Calculated properties

Calculations on a N substitutional on O (site 3 of 3) in Ruddlesden–Popper Sr3V2O7 (x_N = 14.3%) with LDA (remark: doubtful: the average over energy may be far from the value at the Fermi level itself, and can even change the other way) yield a N(E) within ~0.4 eV of E_F of 0.233 states/eV per atom. Calculations on Pt2HgSe3 (P-3m1) with PBEsol yield a N(E) within ~0.4 eV of E_F of 0.188 states/eV per atom. Calculations on Mn3Co3AsSb2 (P-62m) with PBE yield a N(E) within ~0.4 eV of E_F of 0.784 states/eV per atom, a spin polarization ratio near the Fermi energy of -47.68 % and a maximum spin magnetic moment on a single atom of 3.029 μ_B. Calculations on a neutral Si-site vacancy (next to 2 Hf, 2 Si and 4 Ti) in HfTiSi4 (P-1) (36-atom supercell) with r2SCAN yield a N(E) within ~0.4 eV of E_F of 0.248 states/eV per atom. Calculations on YFeNiPt3 (P-6m2) with r2SCAN yield a N(E) within ~0.4 eV of E_F of 0.804 states/eV per atom, a spin polarization ratio near the Fermi energy of -21.42 % and a maximum spin magnetic moment on a single atom of 3.182 μ_B. Calculations on a neutral H interstitial defect in MoVS2Se2 (P3m1) (24-atom supercell) with r2SCAN+rVV10 yield a N(E) within ~0.4 eV of E_F of 0.136 states/eV per atom, a spin polarization ratio near the Fermi energy of -27.99 %, a net spin magnetization integrated over the cell of 2.576 μ_B and a maximum spin magnetic moment on a single atom of 0.902 μ_B. Calculations on GeSiC (P3m1) with GFN1-xTB (tight binding) yield a N(E) within ~0.4 eV of E_F of 0.104 states/eV per atom. With PBE, we obtain for Ga substituting for Si in MoNiSi (F-43m) (25% Ga) a N(E) within ~0.4 eV of E_F of 1.092 states/eV per atom, a spin polarization ratio near the Fermi energy of 21.45 %, a net spin magnetization integrated over the cell of 4.724 μ_B and a maximum spin magnetic moment on a single atom of 0.866 μ_B. Calculations on a neutral Hf-site vacancy in HfZrN2 (P-3m1) (32-atom supercell) with PBEsol yield a N(E) within ~0.4 eV of E_F of 0.267 states/eV per atom. Calculations on Ni3Fe (P4/mmm) ((001) biaxial strain, ε_∥ = +2.4%) with revPBE yield a N(E) within ~0.4 eV of E_F of 0.802 states/eV per atom, a spin polarization ratio near the Fermi energy of -59.62 % and a maximum spin magnetic moment on a single atom of 2.852 μ_B. As measured, unstrained Ni3Fe (Cu3Au type, Pm-3m) has an ordered moment of 2.97 μB (for Fe, ordered, neutron diffraction). Calculations on La3Pt3In2Ga (Amm2) with PBEsol yield a N(E) within ~0.4 eV of E_F of 0.643 states/eV per atom and a LaPtIn–LaPtGa mixing energy (P-62m endmembers as reference) of 1.117 meV/atom. With rev-vdW-DF2, we obtain for the neutral Sn self-interstitial in tetragonal stannous oxide (32-atom supercell) a N(E) within ~0.4 eV of E_F of 0.123 states/eV per atom. Calculations on a Cu substitutional on Co (next to 2 Co, 2 Fe, 2 Mn and 6 Ni) in MnFeCo2Ni4 (Pmm2) (x_Cu = 25%) with PBE yield a N(E) within ~0.4 eV of E_F of 0.899 states/eV per atom, a spin polarization ratio near the Fermi energy of -24.38 %, a net spin magnetization integrated over the cell of 20.92 μ_B and a maximum spin magnetic moment on a single atom of 3.218 μ_B. With r2SCAN, we obtain for a neutral Ti-site vacancy in L21-TiNi2Al (32-atom supercell) a N(E) within ~0.4 eV of E_F of 0.733 states/eV per atom. Calculations on Ba2SbVO6 (Fm-3m) with PBEsol (remark: doubtful) yield a N(E) within ~0.4 eV of E_F of 0.410 states/eV per atom and a spin polarization ratio near the Fermi energy of 95.48 %. With r2SCAN+SOC, we obtain for a P substitutional on C in Nb4WCN4 (P3m1) (site fraction 1/4) a N(E) within ~0.4 eV of E_F of 0.189 states/eV per atom.